Computed values

* ScTeCl (C2/m): HSE06 calculated minimum vertical gap between the valence and conduction bands 1.90 eV
* Ga4Al6Sn (Immm): LDA formation enthalpy 0.04 eV atom⁻¹